DFT results

formula & space group & case & theory & result & experimental value \\
\hline
rhombohedral CoFe & R$\bar{3}$m & +1.5% uniaxial strain along [0001] & PBEsol & magnetization M 2.01 μB/atom & unstrained CoFe (phase not stated): saturation moment per atom 2.4 μB (293 K) \\
zinc-blende TiC & F-43m & - & PBEsol & modulus of rigidity (Hill average) 33.60 GPa; E$_{Hill}$ 94.72 GPa; C$_{11}$ 195.4 GPa; C$_{12}$ 164.3 GPa; C$_{44}$ 55.95 GPa & TiC (Fm-3m): shear modulus 186 GPa (single crystal, 298 K), Young's modulus 430 GPa (whisker) \\
palladium & - & - & r²SCAN & electronic DOS in a window of about ±0.2 eV centered on the Fermi energy 2.066 states/eV per atom; mean carrier speed at the Fermi energy 2.899 10⁵ m/s & - \\
cubic NaGeI$_3$ & Pm$\bar{3}$m & - & r²SCAN & atomic volume 39.9 Å3/atom & - \\